amorphous InGaZnO_x (In/Ga/Zn molar ratio 1/4/1), O atom (bonded to 3 Ga; 2.63 Å from the defect) at an O vacancy holding one H (charge -1; as H on metal; the missing O was bonded to 2 Ga and 1 Zn; nearest metals Zn at 1.6 Å, Ga at 1.7 Å, Ga at 1.9 Å, Ga at 3.2 Å and Ga at 3.2 Å) by LAK on r2SCAN geometries (remark: such values missed their lab check; a learned potential made the glass; metals trap two of the electrons, and in HSE06 such forms are almost never as stable as charge +1) => ¹⁷O quadrupole coupling constant (C_Q) 5.75 MHz
glassy Ga2O3, O atom (bonded to 3 Ga; 2.60 Å from the defect) at an O vacancy (charge +2; the missing O was bonded to 3 Ga; nearest metals Ga at 1.7 Å, Ga at 2.0 Å, Ga at 2.8 Å, Ga at 3.3 Å and Ga at 3.3 Å) by r²SCAN (remark: such values missed their lab check; a learned potential made the glass; includes a lasting rearrangement of the glass) => ¹⁷O quadrupole coupling constant (C_Q) 5.54 MHz, ηQ 0.54
amorphous Ga-Zn-O with Ga:Zn = 5:1, O atom (bonded to 3 Ga; 3.21 Å from the defect) at interstitial H (charge +1; as a hydroxyl; nearest metals Ga at 2.3 Å, Zn at 2.3 Å, Ga at 2.7 Å, Ga at 3.0 Å and Ga at 3.6 Å) by LAK on r2SCAN geometries (remark: such values missed their lab check; a learned potential made the glass) => ¹⁷O quadrupole coupling constant (C_Q) 6.01 MHz
amorphous InGaZnO_x (In/Ga/Zn molar ratio 1/2/1), O atom (bonded to 2 In and 1 Ga at 1.84 to 2.13 Å), pristine, quenched model 6 by LAK on r2SCAN geometries (remark: such values missed their lab check; a learned potential made the glass) => ¹⁷O quadrupole coupling constant (C_Q) 5.47 MHz
amorphous In-Ga-O with In:Ga = 1:2, O atom (bonded to 1 In and 2 Ga at 1.83 to 2.16 Å) (the higher in coupling of 2 such), pristine, quenched model 6 by LAK on r2SCAN geometries (remark: such values missed their lab check; a learned potential made the glass) => ¹⁷O quadrupole coupling constant (C_Q) 5.14 MHz
amorphous In-Zn-O with In:Zn = 1:2, O atom (bonded to 1 In and 2 Zn; to 1 In and 3 Zn without the defect; 2.41 Å from the defect) at an O vacancy (charge +2; the missing O was bonded to 2 In and 1 Zn; nearest metals In at 2.1 Å, Zn at 2.2 Å, In at 2.3 Å, Zn at 2.6 Å and Zn at 3.2 Å) by LAK on r2SCAN geometries (remark: such values missed their lab check; a learned potential made the glass) => ¹⁷O quadrupole coupling constant (C_Q) 2.56 MHz
InGaZnO4 in a low-density amorphous state at 5.24 g/cm³, O atom (bonded to 2 Ga and 1 Zn; to 1 In, 2 Ga and 1 Zn without the defect; 2.86 Å from the defect) at an O vacancy (charge +2; the missing O was bonded to 1 In, 1 Ga and 1 Zn; nearest metals Ga at 2.4 Å, In at 2.5 Å, Zn at 2.6 Å, Ga at 2.8 Å and Zn at 3.3 Å) by HSE06 on r2SCAN geometries (remark: such values missed their lab check; a learned potential made the glass) => ¹⁷O quadrupole coupling constant (C_Q) -3.51 MHz
amorphous InGaZnO_x (In/Ga/Zn molar ratio 1/3/2), O atom (bonded to 1 Ga and 3 Zn; 3.92 Å from the defect) at interstitial H (charge +1; as a hydroxyl; nearest metals Zn at 2.4 Å, In at 2.5 Å, Zn at 2.6 Å, Ga at 2.8 Å and Zn at 3.5 Å) by LAK on r2SCAN geometries (remark: such values missed their lab check; a learned potential made the glass) => ¹⁷O quadrupole coupling constant (C_Q) -2.81 MHz
amorphous Ga-Zn-O with Ga:Zn = 1:1, O atom (bonded to 1 Ga and 2 Zn at 1.83 to 1.92 Å), pristine, quenched model 7 by LAK on r2SCAN geometries (remark: such values missed their lab check; a learned potential made the glass) => ¹⁷O quadrupole coupling constant (C_Q) 4.80 MHz
amorphous In-Ga-O with In:Ga = 2:1, O atom (of a hydroxyl; neighbours In at 2.09 Å (which has 5 O), In at 2.14 Å (6 O), In at 2.55 Å (6 O); H at 0.992 Å; 0.99 Å from the defect) at interstitial H (charge +1; as a hydroxyl; nearest metals In at 2.5 Å, In at 2.5 Å, In at 2.8 Å, In at 3.0 Å and In at 3.1 Å) by HSE06 on r2SCAN geometries (remark: such values missed their lab check; a learned potential made the glass; the sign means little, as η is near 1) => ¹⁷O quadrupole coupling constant (C_Q) 4.81 MHz, ηQ 0.92
amorphous InGaZnO_x (In/Ga/Zn molar ratio 2/1/3), O atom (bonded to 1 In and 3 Zn; 3.15 Å from the defect) at an O vacancy holding one H (charge -1; as H on metal; the missing O was bonded to 2 In and 2 Zn; nearest metals Zn at 1.8 Å, Zn at 1.9 Å, In at 2.4 Å, In at 3.1 Å and Zn at 3.5 Å) by LAK on r2SCAN geometries (remark: such values missed their lab check; a learned potential made the glass; the structure isn't a minimum in HSE06; it may ionize in a larger cell; metals trap two of the electrons, and in HSE06 such forms are almost never as stable as charge +1) => ¹⁷O quadrupole coupling constant (C_Q) -1.95 MHz
amorphous InGaZnO_x (In/Ga/Zn molar ratio 3/2/1), O atom (bonded to 1 In and 3 Zn; to 1 In and 2 Zn without the defect; 3.93 Å from the defect) at interstitial H (charge -1; as H on metal; nearest metals In at 1.8 Å, Ga at 2.0 Å, Zn at 2.0 Å, Ga at 2.8 Å and Ga at 3.1 Å) by r²SCAN (remark: such values missed their lab check; a learned potential made the glass; usually not the lowest form at this charge) => ¹⁷O quadrupole coupling constant (C_Q) 2.35 MHz, ηQ 0.59
amorphous In-Ga-Zn oxide (In:Ga:Zn = 3:1:1), O atom (bonded to 1 In, 1 Ga and 1 Zn; 2.71 Å from the defect) at interstitial H (charge -1; as H on metal; nearest metals In at 1.7 Å, Ga at 2.4 Å, Ga at 2.9 Å, In at 2.9 Å and In at 3.2 Å) by r²SCAN (remark: such values missed their lab check; a learned potential made the glass; usually not the lowest form at this charge) => ¹⁷O quadrupole coupling constant (C_Q) 6.25 MHz, ηQ 0.15
amorphous In-Ga oxide (In:Ga = 1:5), O atom (bonded to 3 Ga; 3.09 Å from the defect) at an O vacancy (charge +2; the missing O was bonded to 3 Ga; nearest metals Ga at 2.1 Å, Ga at 2.5 Å, Ga at 2.8 Å, Ga at 3.1 Å and Ga at 3.2 Å) by r²SCAN (remark: such values missed their lab check; a learned potential made the glass) => ¹⁷O quadrupole coupling constant (C_Q) 4.09 MHz, ηQ 0.47
amorphous In-Zn-O with In:Zn = 5:1, O atom (bonded to 4 In; 3.99 Å from the defect) at an O vacancy (charge +2; the missing O was bonded to 4 In; nearest metals In at 2.4 Å, In at 2.4 Å, In at 2.5 Å, In at 2.6 Å and Zn at 3.7 Å) by LAK on r2SCAN geometries (remark: such values missed their lab check; a learned potential made the glass) => ¹⁷O quadrupole coupling constant (C_Q) 2.53 MHz
amorphous In-Zn-O with In:Zn = 1:5, O atom (bonded to 4 Zn; 3.95 Å from the defect) at interstitial H (charge +1; as a hydroxyl; nearest metals Zn at 2.3 Å, Zn at 2.4 Å, Zn at 2.6 Å, Zn at 2.7 Å and Zn at 2.8 Å) by HSE06 on r2SCAN geometries (remark: such values missed their lab check; a learned potential made the glass; includes a lasting rearrangement of the glass) => ¹⁷O quadrupole coupling constant (C_Q) -2.04 MHz
amorphous Ga-Zn-O with Ga:Zn = 2:1, O atom (bonded to 3 Ga; 3.28 Å from the defect) at interstitial H (charge -1; as a hydroxyl; nearest metals Zn at 2.4 Å, Ga at 2.4 Å, Ga at 2.4 Å, Zn at 2.5 Å and Ga at 2.6 Å) by LAK on r2SCAN geometries (remark: such values missed their lab check; a learned potential made the glass; metals trap two of the electrons; includes a lasting rearrangement of the glass) => ¹⁷O quadrupole coupling constant (C_Q) 5.17 MHz
amorphous In-Ga-Zn oxide (In:Ga:Zn = 2:3:1), O atom (bonded to 2 In and 2 Ga; 2.97 Å from the defect) at interstitial H (charge +1; as a hydroxyl; nearest metals Ga at 2.4 Å, Ga at 2.5 Å, Ga at 3.2 Å, Ga at 3.2 Å and In at 3.5 Å) by LAK on r2SCAN geometries (remark: such values missed their lab check; a learned potential made the glass; includes a lasting rearrangement of the glass) => ¹⁷O quadrupole coupling constant (C_Q) -3.30 MHz
amorphous In-Ga-O with In:Ga = 1:1, O atom (bonded to 1 In and 2 Ga; 2.71 Å from the defect) at an O vacancy (charge 0; the missing O was bonded to 3 In and 1 Ga; nearest metals Ga at 1.6 Å, In at 2.1 Å, In at 2.6 Å, In at 2.6 Å and Ga at 3.6 Å) by r²SCAN (remark: such values missed their lab check; a learned potential made the glass) => ¹⁷O quadrupole coupling constant (C_Q) 4.91 MHz, ηQ 0.09
amorphous In-Zn-O with In:Zn = 2:1, O atom (bonded to 2 In and 2 Zn; 3.93 Å from the defect) at an O vacancy holding one H (charge +1; as H on metal; the missing O was bonded to 3 In and 1 Zn; nearest metals In at 2.1 Å, Zn at 2.4 Å, In at 2.6 Å, In at 2.7 Å and In at 3.0 Å) by r²SCAN (remark: such values missed their lab check; a learned potential made the glass; includes a lasting rearrangement of the glass) => ¹⁷O quadrupole coupling constant (C_Q) -4.00 MHz, ηQ 0.21
amorphous Ga-Zn oxide (Ga:Zn = 1:2), O atom (bonded to 1 Ga and 3 Zn; 3.01 Å from the defect) at an O vacancy with one H 2.4 Å away (charge -1; as H on metal; the missing O was bonded to 1 Ga and 3 Zn; the metals nearest to the vacant site are Zn at 1.6 Å, Ga at 1.8 Å, Zn at 2.0 Å, Zn at 2.5 Å and Zn at 3.5 Å) by HSE06 on r2SCAN geometries (remark: such values missed their lab check; a learned potential made the glass; metals trap two of the electrons, and in HSE06 such forms are almost never as stable as charge +1) => ¹⁷O quadrupole coupling constant (C_Q) 1.15 MHz
amorphous In2O3, O atom (bonded to 4 In; 2.75 Å from the defect) at an O vacancy with one H 2.5 Å away (charge -1; as H on metal; the missing O was bonded to 3 In; the metals nearest to the vacant site are In at 1.7 Å, In at 2.0 Å, In at 2.5 Å, In at 3.3 Å and In at 4.0 Å) by r²SCAN (remark: such values missed their lab check; a learned potential made the glass; it may ionize in a larger cell; metals trap two of the electrons, and in HSE06 such forms are almost never as stable as charge +1; the sign means little, as η is near 1) => ¹⁷O quadrupole coupling constant (C_Q) -3.92 MHz, ηQ 0.99
amorphous In-Ga-Zn oxide (In:Ga:Zn = 5:1:6), O atom (bonded to 2 In and 2 Zn; 3.24 Å from the defect) at an O vacancy (charge +2; the missing O was bonded to 3 In; nearest metals In at 2.1 Å, In at 2.3 Å, In at 2.4 Å, In at 3.0 Å and In at 3.2 Å) by r²SCAN (remark: such values missed their lab check; a learned potential made the glass) => ¹⁷O quadrupole coupling constant (C_Q) -2.05 MHz, ηQ 0.77
amorphous InGaZnO_x (In/Ga/Zn molar ratio 1/1/4), O atom (bonded to 2 In and 2 Zn; 2.56 Å from the defect) at an O vacancy holding one H (charge -1; as H on metal; the missing O was bonded to 1 In and 2 Zn; nearest metals Zn at 1.6 Å, Zn at 1.8 Å, In at 1.8 Å, Zn at 2.8 Å and In at 2.9 Å) by LAK on r2SCAN geometries (remark: such values missed their lab check; a learned potential made the glass; metals trap two of the electrons, and in HSE06 such forms are almost never as stable as charge +1) => ¹⁷O quadrupole coupling constant (C_Q) -1.69 MHz
amorphous Ga-Zn oxide (Ga:Zn = 1:5), O atom (bonded to 1 Ga and 2 Zn; 3.51 Å from the defect) at an O vacancy (charge 0; the missing O was bonded to 2 Ga and 1 Zn; nearest metals Ga at 1.6 Å, Ga at 1.8 Å, Zn at 2.5 Å, Zn at 3.0 Å and Zn at 3.4 Å) by r²SCAN (remark: such values missed their lab check; a learned potential made the glass) => ¹⁷O quadrupole coupling constant (C_Q) 5.73 MHz, ηQ 0.25
amorphous In-Ga-O with In:Ga = 3:1, O atom (bonded to 3 In and 1 Ga at 1.91 to 2.23 Å), pristine, quenched model 5 by r2SCAN with semicore states (remark: such values missed their lab check; a learned potential made the glass) => ¹⁷O quadrupole coupling constant (C_Q) -1.39 MHz
amorphous InGaZnO_x (In/Ga/Zn molar ratio 1/1/2), O atom (bonded to 1 Ga and 2 Zn; 2.87 Å from the defect) at an O vacancy (charge +2; the missing O was bonded to 1 Ga and 3 Zn; nearest metals Zn at 1.7 Å, Zn at 2.4 Å, Ga at 2.4 Å, Zn at 3.0 Å and Ga at 3.3 Å) by LAK on r2SCAN geometries (remark: such values missed their lab check; a learned potential made the glass; includes a lasting rearrangement of the glass) => ¹⁷O quadrupole coupling constant (C_Q) 4.09 MHz
amorphous InGaZnO_x (In/Ga/Zn molar ratio 2/1/2), O atom (bonded to 1 In, 1 Ga and 1 Zn; 2.65 Å from the defect) at an O vacancy holding one H (charge -1; as H on metal; the missing O was bonded to 1 In, 1 Ga and 1 Zn; nearest metals Ga at 1.8 Å, Zn at 1.9 Å, Zn at 2.5 Å, In at 2.7 Å and Ga at 3.6 Å) by LAK on r2SCAN geometries (remark: such values missed their lab check; a learned potential made the glass; it may ionize in a larger cell; metals trap two of the electrons, and in HSE06 such forms are almost never as stable as charge +1) => ¹⁷O quadrupole coupling constant (C_Q) 5.00 MHz